A W–Zr defect pair (W<sub>Hf</sub>–Zr<sub>Hf</sub>) in baddeleyite-type HfO<sub>2</sub> (charge state +2) was studied in r2SCAN, where its Bader charge on a single O atom at 3.0 Å from the defect centre, the lower of 2 distinct values there equals -1.29 e, its net Bader charge of one oxygen atom located 3.0 Å from the center of the defect, for the higher-valued of 2 kinds of site there equals -1.17 e, its Bader effective charge of an individual O atom at a distance of 3.1 Å from the defect center equals -1.35 e, its Bader effective charge of an individual O atom at a distance of 3.2 Å from the defect center equals -1.22 e, its Bader effective charge of an individual O atom at a distance of 3.7 Å from the defect center equals -1.35 e and its Bader effective charge of an individual O atom at a distance of 3.8 Å from the defect center equals -1.31 e.
A Ga atom (bonded to 4 O at 1.80 to 1.95 Å) in Ga<sub>2</sub>O<sub>3</sub> in the amorphous state (quenched sample no. 8, free of defects) was studied in HSE06 on r²SCAN geometries (remark: such values missed their lab check; a learned potential made the glass), where its ⁷¹Ga quadrupole coupling C_Q (eQV_zz/h) equals 25.1 MHz.
Within r2SCAN, interstitial Mo in amorphous ZrO<sub>2</sub> (q = +2, average of the lowest-energy sites of the cells) (remark: this method missed its lab check; a learned potential made the glass; charge or spin leaves the guest in some cells) is found to have a d<sub>NN</sub> of Mo of 2.04 angstrom.
Within r2SCAN, an additional B atom in a-TaN (ensemble average over cells, no zero-point contribution) (remark: not checked against measurements; the glass itself settled at a site, which makes this unsure; a most stable site has a host atom moved to another place, and a lower one may have been missed; a learned potential made the glass) is found to have a solution energy at the most stable site per atom, relative to α-rhombohedral B of -0.69 eV.
The reaction PH3(g) → PH2* + H* (dissociative adsorption; PH2 goes to the Al adatom and H to the N rest atom) at an adatom and the nearest rest atom (bare Al and bare N) on clean AlN(000-1)-2×2 with Al adatoms (1.00 nm² cell) was studied in r²SCAN+rVV10 (remark: this method missed its lab check on barriers; no saddle was found; the barrier from the intact adsorbed state is unknown), where its activation barrier from the start of the path equals 0.00 eV.
The reaction SiH4(g) + Cl* → SiH3* + HCl(g) (exchange with a surface group; the two bonds swap partners) at a surface Ge atom on Cl-terminated Ge(110) (A = 1.36 nm² per surface cell) was studied in ωB97M-V//r²SCAN+rVV10 with a CCSD(T) cluster correction (remark: not checked against measurements; includes the strain of a crowded layer), where its barrier height referenced to the adsorbed state equals 2.81 eV, its ΔE‡ measured from the infinitely separated reactants equals 2.61 eV and its overall energy barrier including desorption (largest rise from any state to a later one) equals 2.81 eV.
Within RPBE on r²SCAN geometries, vacancy-mediated K diffusion in IrO<sub>2</sub> (space group P4<sub>2</sub>/mnm) (substitutional on the Ir site, paired with an Ir vacancy, chemical potentials limited by the elemental phases or spontaneous vacancy formation, competing compounds neglected) (remark: the same calculation in r2SCAN missed its lab check; a structure wasn't relaxed in its final electronic state; an upper bound; diffusion in real samples may be far faster) is found to have an Ir-rich activation energy for diffusion via equilibrium vacancies of 5.73 eV and an O-rich activation energy for diffusion via equilibrium vacancies of 3.90 eV.
Within HSE06 ΔSCF on r²SCAN+rVV10 geometries, an O atom (in C4H10AlO3; bonded to O and C; accepting an H bond from O) of the adsorbed product of the step O-AlEt2* + O3 → O-AlEt(CH2CH2-OOOH)* (earlier: AlEt3 monomer binds at O-H and loses Et as C2H6) on (101) surface of α-cristobalite SiO<sub>2</sub> with a single-silanol density of 4.9 nm⁻² (0.61 nm⁻² coverage) (remark: not checked against measurements; the product may have lower forms; less sure, as electrons probably drifted into a level that the hole pulls down) is found to have an O 1s binding energy shift relative to O bonded to O in gas-phase O<sub>3</sub> of -2.76 eV.
A Si–C defect pair (Si<sub>C</sub>–C<sub>i</sub>) in cubic diamond (C) (lowest-energy structure taken separately for each charge) was studied in DD-r²SCAN, where its relaxation volume ΔV<sub>rel</sub> of the 0 charge state equals 19.2 Å^3, its lowest (most negative or least positive) strain derivative of the formation energy among defect orientations, (001) biaxial tension, q = 0 equals -1200 meV/%, its biaxial strain coefficient of the defect formation energy ((001) plane, tensile positive), highest value over all orientations, charge state 0 equals -618 meV/%, its strain derivative of the defect formation energy for uniaxial stress along [110] (tensile strain positive), charge state 0, minimum over defect orientations equals -641 meV/% and its rate of change of the formation energy with uniaxial-stress tensile strain along [110], q = 0, highest value over orientations equals -284 meV/%.
the gas-phase protolysis Ru(C2H5)Cp(CO)2 + CH3CH2OH → Ru(CH3CH2O)Cp(CO)2 + C2H6 was studied in ωB97M-V//ωB97X-D3(BJ) (remark: this method missed its lab check on transition metals' reaction enthalpies), where its H(products) − H(reactants) at 298 K equals 8.7 kJ mol⁻¹, its Gibbs free energy of the products relative to the reactants at 100 °C and 1 bar equals 16.9 kJ mol⁻¹, its Gibbs free energy of the products relative to the reactants at 200 °C and 1 bar equals 19.7 kJ mol⁻¹, its Gibbs free energy of the products relative to the reactants at 300 °C and 1 bar equals 22.6 kJ mol⁻¹ and its Gibbs free energy of the products relative to the reactants at 400 °C and 1 bar equals 25.7 kJ mol⁻¹.
The reaction Ge2H6(g) → GeH3* + GeH3* (dissociative adsorption) at two neighbouring atoms of a step's edge (bare Si and bare Si) on H-covered Si(001)-(2×1) with unrebonded SB step edges, apart from the reacting sites (A = 4.73 nm² per surface cell) was studied in HSE06-D3(BJ)//r²SCAN+rVV10 (remark: not checked against measurements), where its E<sub>ads</sub> of the unreacted molecule (negative = bound) equals -0.61 eV and its energy change on going from the separated reactants to the product equals -2.74 eV.
Within RPBE//r²SCAN+rVV10, the reaction O-Ga(NMe2)2* + H2O → O-Ga(NMe2)(OH)* + HNMe2 (co-reactant's ligand exchange; following O-H* + Ga(NMe2)3 → O-Ga(NMe2)2* + HNMe2; the grafted Ga is bonded to one O and one OH of the surface) on hydroxylated rutile SnO<sub>2</sub>(110) with terminal OH at 4.7 nm⁻² and bridging OH at 4.7 nm⁻² (A = 1.29 nm² per surface cell) (remark: r2SCAN+rVV10 missed its lab check on barriers; a barrierless path may exist; sensitive to the slab's thickness; the path ends above the lowest product, and the step's own rise may be far lower; the reference surface relaxed to a lower form; the starting surface has a lower form; the surface rearranged as it relaxed) is found to have an overall energy barrier including desorption (largest rise from any state to a later one) of 0.90 eV.
Within rev-vdW-DF2, CCCHCHCO(ads) → CCHCHCC(ads) + O(ads) on the Rh(100) surface (remark: not checked against measurements) is found to have a Δ<sub>r</sub>E for separately adsorbed species of 0.48 eV.
Within RPBE on r²SCAN geometries, vacancy-mediated Sn diffusion in Mo<sub>3</sub>Al (space group Pm-3n) (on the Mo sublattice, in a pair with one Mo vacancy) (remark: the same calculation in r2SCAN missed its lab check; an upper bound) is found to have an extrinsic diffusion activation energy (fixed vacancy concentration) of 2.28 eV.
Within RPBE-D3//r²SCAN+rVV10, C<sub>2</sub>H<sub>4</sub> adsorbed on bare wurtzite-phase ZnO(10-10) (coverage 0.75 × 10¹⁴ cm⁻², molecular state) is found to have an E<sub>slab</sub>+ads − E<sub>slab</sub> − E<sub>ads</sub>,free of -0.79 eV.
Within PBEsol on HSE06 geometries, a La–P defect pair (La<sub>Hf</sub>–P<sub>Si</sub>) in zircon-type HfSiO<sub>4</sub> (charge +1, spin 1/2, about C2v symmetry, nucleus: Si with 4 O at 1.61 to 1.62 Å, 4.18 Å from the atom with the most spin, mean of 2 alike) (remark: not a gapped ground state in this method) is found to have a Voronoi spin population of the atom of -0.001 electrons.
Within optB86b-vdW on r²SCAN geometries, Y impurity in Os (space group P6<sub>3</sub>/mmc) (remark: the same calculation in r2SCAN missed its lab check on differences between solutes) is found to have an equilibrium activation energy for diffusion by the vacancy mechanism, relative to its most stable site of 5.38 eV.
An In atom (neighbours O at 2.03, 2.04, 2.04 and 2.08 Å; H at 2.20 Å; nearest metal Zn at 3.08 Å; 2.2 Å from the defect) at interstitial H (charge 0; as H on metal; nearest metals Zn at 1.8 Å, In at 2.2 Å, In at 2.8 Å, In at 3.0 Å and Zn at 3.1 Å) in In-Zn-O in the amorphous phase (In:Zn at. ratio 5:1) was studied in LAK on r²SCAN geometries (remark: a learned potential made the glass; the structure isn't a minimum in HSE06; the isotropic part lacks core polarization; this form is never the stable one in HSE06), where its ¹¹⁵In isotropic hyperfine coupling constant equals -210 MHz, its principal ¹¹⁵In hyperfine coupling constant of least magnitude equals -202 MHz, its ¹¹⁵In hyperfine coupling tensor principal component (intermediate in magnitude) equals -209 MHz and its ¹¹⁵In hyperfine coupling tensor principal component (largest in magnitude) equals -218 MHz.
Within HSE06 ΔSCF on r²SCAN geometries, Ge on Y's site next to interstitial H in cubic Y2O3 (space group Ia-3) (charge +2, on the Y site with 6 O at 2.25 to 2.33 Å, atom: Ge with 4 O at 1.80 to 1.83 Å, part of the defect) (remark: such values missed their lab check) is found to have a Ge 2p core-level shift with respect to Ge_Y in the +1 charge state of 0.29 eV.
An O atom (bonded to 1 In and 3 Ga; 3.22 Å from the defect) at interstitial H (charge -1; as a hydroxyl; nearest metals Ga at 2.5 Å, Ga at 2.5 Å, Ga at 2.7 Å, Ga at 2.9 Å and Zn at 2.9 Å) in a-In–Ga–Zn–O with cation ratio In:Ga:Zn = 1:4:1 was studied in HSE06 on r²SCAN geometries (remark: such values missed their lab check; a learned potential made the glass; metals trap two of the electrons, and in HSE06 such forms are almost never as stable as charge +1; includes a lasting rearrangement of the glass), where its ¹⁷O quadrupolar coupling constant C_Q equals 3.53 MHz.
Within r²SCAN-D4/SMD//B3LYP-D4 with no outer waters, the aqueous conversion of [Ce(HPO4)(H2PO4)(H2O)4] (distorted pentagonal bipyramidal, doublet, ligand bound by 3 phosphoryl O, protonated at phosphoryl O ×3) to [Ce(HPO4)(H2PO4)(H2O)6] (dodecahedral, doublet, ligand bound by 2 phosphoryl O, protonated at phosphoryl O ×3) (balanced by liquid water; ligand, in any protonation state: phosphate) (remark: not checked against measurements; Ce's f orbital was held fixed, which can move it by several kJ/mol) is found to have a standard free energy change ΔG° at 25 °C of 14.8 kJ mol⁻¹.
A Ga atom (bonded to 4 O at 1.82 to 1.87 Å) in a-In–Ga–Zn–O with cation ratio In:Ga:Zn = 2:1:3 (quenched sample no. 5, free of defects) was studied in HSE06 on r²SCAN geometries (remark: such values missed their lab check; a learned potential made the glass), where its ⁷¹Ga quadrupole coupling C_Q (eQV_zz/h) equals -17.5 MHz.
Within RPBE//rev-vdW-DF2, the dissociation of adsorbed CH<sub>2</sub>CNH into adsorbed CH<sub>2</sub>CN and H on Ni/Si-terminated NiSi(010) (b < a < c setting) is found to have an activation energy (E<sub>a</sub>) relative to the adsorbed reactant state of 1.38 eV and an apparent activation barrier, referenced to the gas-phase reactant of -0.54 eV.
A surface Ta atom (bonded to 5 N, and to Cl of the adsorbate; 0.5 Å below the adsorbate-free surface's top heavy atom) beside reacted SiH3Cl (split into SiH2 (on N and Ta), H (on Ta) and Cl (on Ta)) on clean, distorted cubic TaN(100) surface (0.65 nm⁻² coverage) was studied in r²SCAN ΔSCF on r²SCAN+rVV10 geometries (remark: its lab check passed, but had no case like this; the thin slab distorts; the surface is metastable, as it has a lower form; the slab is probably too thin, so it may be 0.4 eV off; its calibration, in a metal, may not carry over; other products may be lower), where its Ta 4f7/2 core-level binding energy relative to E<sub>F</sub> (calibrated against one experimental peak) equals 24.03 eV.
the reaction CCCHCO* → CCHCC* + O* on Ir(100) was studied in r²SCAN+rVV10//rev-vdW-DF2 (remark: not checked against measurements), where its Δ<sub>r</sub>E for separately adsorbed species equals 0.16 eV.
Within r²SCAN+rVV10, a shorted capacitor of polar (Pca21) HfO2 (001) between N-ended TiN(111) electrodes (8 cation planes thick, rock-salt TiN strained to fit the film, abrupt single-domain model, polarization counted from cubic fluorite) (remark: not checked against measurements; an electrode reconstructed) is found to have a P<sub>⊥</sub>(mid-film)/P<sub>⊥</sub>(bulk) of 127 %.
Within HSE06 on r²SCAN geometries, a Ga atom (bonded to 4 O; 3.55 Å from the defect) at an O vacancy (charge +2; the missing O was bonded to 3 Ga; nearest metals Ga at 2.1 Å, Ga at 2.4 Å, Ga at 3.0 Å, Ga at 3.1 Å and Ga at 3.6 Å) in In-Ga-O in the amorphous phase (In:Ga at. ratio 1:5) (remark: such values missed their lab check; a learned potential made the glass; includes a lasting rearrangement of the glass) is found to have a ⁷¹Ga quadrupole coupling C_Q (eQV_zz/h) of 29.2 MHz.
Within HSE06, an As vacancy near the Al<sub>2</sub>O<sub>3</sub>/Ga-terminated GaAs(001) interface (at 1.7 Å into GaAs off interface 1, the cation-terminated GaAs (001) upper face bordering Al<sub>2</sub>O<sub>3</sub>, with bonds to 4 Ga) (remark: one site in one model; one charge is only metastable; the defect moves or rebonds away from this site; includes a wider rearrangement of the stack; not converged with the cell's size; this method missed its lab check) is found to have an energy of the +3/+2 transition level relative to the valence-band edge of GaAs of -0.43 eV, an E<sub>c</sub> − E(+3/+2), GaAs of 1.68 eV, a +3/+2 CTL referenced to the VBM of amorphous Al<sub>2</sub>O<sub>3</sub> of 2.33 eV, an E<sub>CBM</sub>(a-Al<sub>2</sub>O<sub>3</sub>) − ε(+3/+2) of 3.11 eV, an energy of the -1/-2 transition level relative to the valence-band edge of GaAs of 1.50 eV and an E<sub>c</sub> − E(-1/-2), GaAs of -0.25 eV.
oxygen vacancy (V_O) in the vicinity of the HfO<sub>2</sub>/GaN(0001) interface (4.7 Å from the N-face GaN (000-1) interface (interface 2) into the amorphous HfO<sub>2</sub>, bonded to 3 Hf) was studied in HSE06 (remark: one site in one model; one charge is only metastable; the glass itself may hold the carrier; not converged with the cell's size; a lower structure may be missing; this method missed its lab check), where its +2/0 CTL referenced to the VBM of amorphous HfO<sub>2</sub> equals 4.43 eV and its E<sub>CBM</sub>(a-HfO<sub>2</sub>) − ε(+2/0) equals 1.13 eV.
Hf on Al's site next to a vacancy of Al in alpha-Al2O3 (space group R-3c) (charge +1, spin 3/2, about C1 symmetry, nucleus: Al with 6 O at 1.83 to 1.96 Å, 3.71 Å from the atom with the most spin) was studied in PBEsol on HSE06 geometries (remark: the ground state is unsure; the isotropic part lacks core polarization), where its isotropic ²⁷Al HFCC equals -10.2 MHz and its ²⁷Al anisotropic hyperfine constant b (A∥ = a + 2b) equals -0.37 MHz.
A surface Si atom (bonded to 3 N, and to N of the adsorbate; 0.3 Å above the adsorbate-free surface's top heavy atom) beside intact adsorbed HNMe2 on beta-Si<sub>3</sub>N<sub>4</sub> (10-10) (clean surface) (0.76 nm⁻² coverage) was studied in r²SCAN+rVV10 (remark: a bond of the surface opens), where its shortest Si-N bond distance equals 1.67 angstrom, its longest Si–N bond length equals 1.69 angstrom and its Si–N(ads) bond length equals 1.88 angstrom.
Within LAK ΔSCF on r²SCAN geometries, an O atom (neighbours Ga at 1.85 Å (which has 4 O), Zn at 1.99 Å (4 O), In at 2.17 Å (6 O), In at 2.43 Å (4 O); 3.06 Å from the defect) at an O vacancy holding two H (charge 0; as two H on metals; the missing O was bonded to 3 In and 1 Ga; nearest metals Ga at 1.8 Å, In at 2.3 Å, In at 2.4 Å, In at 2.5 Å and In at 3.6 Å) in amorphous In-Ga-Zn oxide (In:Ga:Zn = 10:1:1) (remark: not checked against measurements; a learned potential made the glass; includes a lasting rearrangement of the glass) is found to have an O 1s core-level shift (CLS) from the mean O binding energy in the pristine film of 0.22 eV.